* D022 Al3Hf, (110) surface orientation, in-plane transport direction orthogonal to [1-11], no grain boundaries, purely diffuse surface scattering, D0_22-ordered tetragonal phase: r²SCAN + a Boltzmann size-effect model (remark: not checked against measurements; its bulk resistivity comes from a calculation that missed its lab check) thin-film resistivity at 295 K and 5 nm thickness 17.0 μΩ-cm, thin-film resistivity at 295 K and 10 nm thickness 13.4 μΩ-cm, thin-film resistivity at 295 K and 20 nm thickness 11.4 μΩ-cm